Simulation summary

a near-interface O interstitial at Al2O3 on GaN(0001) (2.9 Å into amorphous Al2O3 from interface 2 (N face, (000-1), of GaN against Al2O3), bonded to 2 Al + 1 O at charge 0 and to 4 Al at charge -2) was studied in HSE (remark: one site in one model; a metastable level; its depth differs with its charge; this method missed its lab check; includes rebonding), where its ET,vert(-1→-2) − EV(GaN) equals 3.12 eV, its lattice relaxation energy following the vertical -1 → -2 transition equals 2.36 eV and its configuration coordinate displacement ΔQ for the -1/-2 transition equals 7.0 amu^½ Å.